First-principles data

r²SCAN predicts that Sc2RhCu in Fm-3m, No. 225 has a density of 6.344 g/cm³, a mean distance to the nearest neighbour of 2.793 Å, a lattice constant a of 6.451 Å and a mean distance from the Rh site to its 8 nearest neighbours of 2.793 Å.
LMBJ gives CaZnCdWO6 in R3, No. 146 a hole mass (harmonic mean over directions) of 2.946 m_e.
PET-OMat-S (machine-learned potential) gives ZrCo6Ge4Si2 in P-6m2, No. 187 ((0001) in-plane biaxial strain of +2%) an energy relative to the unstrained cell of 10.60 meV/atom and a mean in-plane stress, positive in tension of 6.281 GPa.
r²SCAN gives Zn2HgSSe2 in Cmc21, No. 36 a volume of 23.7 Å³ per atom.
GGA-PBEsol gives Au3TaTe4 in P-42m, No. 111 ((001) in-plane biaxial strain of -1%) a theoretical band gap of 0.00 eV.
EAM (force field) gives Zr4PtCu in I422, No. 97 a bulk modulus of 120 GPa.
PET-OMat-S (machine-learned potential) predicts that Ce3Co2Zn2 in C2/m, No. 12 has a volume of 20.8 Å³ per atom.
GGA-PBEsol predicts that Ge8Cd2SeS5Te4 in Cm, No. 8 has a hole mass (harmonic mean over directions) of 0.647 m_e.
HSE predicts that SnC2O4 in C2/c, No. 15 ((001) in-plane biaxial strain of -0.5%) has a theoretical band gap of 3.72 eV.
LDA (VWN) predicts that VZrS2Se2 in P-3m1, No. 164 (at a pressure of 1 GPa) has a largest spin moment on one atom of 0.865 μB.
SevenNet-0 (machine-learned potential) gives Na2NbVS4 in P-6m2, No. 187 a lowest optical phonon at the zone centre (negative if imaginary) of 48.61 cm⁻¹.
PET-OMat-S (machine-learned potential) gives Y3TiN in Pm-3m, No. 221 a lowest optical phonon at the zone centre (negative if imaginary) of 127.3 cm⁻¹.
HSE06+D3(BJ) gives Zr2Pt2S6TeSe in P1, No. 1 a theoretical band gap of 0.77 eV.
SevenNet-l3i5 (machine-learned potential) gives Sc2Co3Fe in P63/mmc an elastic constant C44 of 28.74 GPa, a Poisson's ratio (Hill average) of 0.358, a longitudinal speed of sound in a polycrystal of 5.074 km/s, a transverse speed of sound in a polycrystal of 2.385 km/s and an elastic Debye temperature of 334.3 K.
GGA-PBEsol predicts that AgGe2As3 in Imm2, No. 44 has an energy of formation of 0.06 eV per atom.
DFT-LDA predicts that Hf2TiSiO8 in Cmm2, No. 35 ((001) in-plane biaxial strain of -1%) has a hole mass (harmonic mean over directions) of 2.106 m_e.